Simulation summary

Crystal  Symmetry  System  Functional  Remark  Result
Ca₂SrP₂O₈  R3̄m, no. 166  +1.2% [0001] uniaxial strain  vdW-DF-cx  -  direction-averaged hole mass mh (harmonic mean) 1.953 m_0
InScO3  P63/mmc  -  DFT-LDA  doubtful  direction-averaged hole mass mh (harmonic mean) 0.696 m_0
SrCaO2  R-3m  -  GGA-PBE  -  direction-averaged hole mass mh (harmonic mean) 0.854 m_0; G_Hill 61.61 GPa; aggregate Young's modulus Y (VRH) 151.5 GPa; second-order elastic constant C11 173.1 GPa; second-order elastic constant C12 53.95 GPa
YSc2F9  Cmmm  -  GGA-PBEsol  doubtful  direction-averaged hole mass mh (harmonic mean) 5.933 m_0
Al₃GaSb₂As₂  Cmm2, no. 35  (001) in-plane biaxial strain of +1.2%  DFT-LDA  -  direction-averaged hole mass mh (harmonic mean) 0.145 m_0; E(ε) − E(0) 2.259 meV atom⁻¹; average of the two in-plane principal stresses (tension taken as positive) 1.172 GPa
zinc silicon nitride (ZnSiN₂)  R3̄m, no. 166  -  GGA-PBE  -  direction-averaged hole mass mh (harmonic mean) 0.677 m_0
Ga₄AlAs₅  Imm2, no. 44  -2.25% [100] uniaxial strain  PBE+D3  -  direction-averaged hole mass mh (harmonic mean) 0.096 m_0
Ga₂Al₂GeO₈  C2/m, no. 12  -  GGA-PBE  -  direction-averaged hole mass mh (harmonic mean) 3.391 m_0
Li₅PS₄Cl₂  Amm2, no. 38  +0.75% [010] uniaxial strain  TPSS  -  direction-averaged hole mass mh (harmonic mean) 1.526 m_0
BST50 (BaSrTi₂O₆)  Imm2, no. 44  biaxially strained by +3.6% in the (010) plane, cell otherwise fixed  GGA-PBE  -  direction-averaged hole mass mh (harmonic mean) 1.405 m_0; E(ε) − E(0) 16.96 meV atom⁻¹; average of the two in-plane principal stresses (tension taken as positive) 5.366 GPa
Ge₂CO₆  C2, no. 5  -  GGA-PBEsol  -  direction-averaged hole mass mh (harmonic mean) 3.644 m_0; G_Hill 39.72 GPa; aggregate Young's modulus Y (VRH) 101.2 GPa; VRH Poisson's ratio 0.274; speed of sound (longitudinal, polycrystalline) 5.509 km s⁻¹
tin sesquioxide (Sn₂O₃)  P2₁/c, no. 14  cell parameters taken from Pb₂O₃  LAK  -  direction-averaged hole mass mh (harmonic mean) 1.488 m_0